First-principles data

## tetragonal Mg3Sc5 [P4/mmm]
DFT (r2SCAN) results
nearest neighbours (Sc–Mg): 3.19 Å
nearest neighbours (Sc–Sc): 3.21 Å

## trigonal phosphorus triiodide [P-31m]
r2SCAN+rVV10 shifted to the HSE06 gap results
calculated onset above band gap: 0.06 eV
onset of direct absorption at 10 per μm: 2.37 eV
direct absorption at 589 nm: 0.00 per μm
efficiency of an ideal solar cell 0.5 μm thick by direct absorption: 15.4 %

## orthorhombic ZnPtIrCa2 [Imm2]
DFT (r2SCAN) results
nearest neighbours (Ir–Zn): 2.53 Å
nearest neighbours (Pt–Zn): 2.62 Å
nearest neighbours (Ca–Ir): 3.00 Å

## triclinic RuPbF6 [P-1]
DFT (r2SCAN) results
electron mass (at 18° from c): 6.8 m_e
electron mass (at 25° from b): 10 m_e
electron mass (at 8° from the normal to the bc plane): 15 m_e

## Cu4AgAu5 [P4/mmm]
DFT (r2SCAN) results
mean Bader charge (Cu): 0.37 e
mean Bader charge (Ag): 0.20 e
mean Bader charge (Au): -0.33 e

## cubic PdMoZrHf [F-43m]
DFT (r2SCAN) results
calculated band gap with spin-orbit coupling: 0.00 eV

## rhombohedral Au4HfSc3 [R-3m]
DFT (r2SCAN) results
width of hyperbolic range: 0.00 eV
mean interband ε2 from 800 to 2500 nm: 22

## orthorhombic Au3Ca4Ge [Pmm2]
DFT (r2SCAN) results
interband ε2 (0.5 eV): 48
interband ε2 (0.75 eV): 38
interband ε2 (1 eV): 30
interband ε2 (1.25 eV): 20
interband ε2 (1.5 eV): 13
interband ε2 (2 eV): 11

## cubic InPdCoZr [F-43m]
DFT (r2SCAN) results
largest spin moment within a sphere: 1.76 μB

## trigonal NiRbAsF6 [P3]
r2SCAN+U results
volume: 17.0 Å³ per atom

## monoclinic KRbSiSe2S [C2/m]
r2SCAN+rVV10 results
mean electron mass: 0.94 electron masses

## orthorhombic Y4CaSb5 [Immm]
r2SCAN+rVV10 results
bulk modulus: 60 GPa